{"compound": "reaction Rh(MeCp)(chd)* → Rh(MeCp)* + chd* on Rh(211) precovered with 7.9 O per nm²", "system": "1.78 nm² cell, chd: 1,3-cyclohexadiene", "method": "rev-vdW-DF2", "remark": "this method missed its lab check on clean surfaces' barriers; the layer rearranges into a higher form than its reference, and a lower one may exist; an adsorbate's ring lies on the surface, and has nearly left its metal; the barrier may be too high, as the path starts above the reactants' lowest state; the surface itself rearranges", "reaction barrier measured from the adsorbed reactant [eV]": 0.98}
{"compound": "(110) surface of germanium with every outermost atom terminated by a single hydrogen atom", "system": "etch step (*Ge)(*GeH)2GeH + HCl(g) → (*GeH)2GeHCl + *GeH (HCl breaking the Ge-Ge back bond), simulation box with 1.36 nm² in-plane area", "method": "r²SCAN+rVV10", "Ge-Cl distance at the transition state (a bond that the reaction forms) [Å]": 2.74, "Ge-H distance at the transition state (a bond that the reaction forms) [Å]": 2.10, "scissile Cl–H bond length in the transition structure [Å]": 1.38, "TS bond distance of the Ge–Ge bond cleaved in the reaction [Å]": 3.24}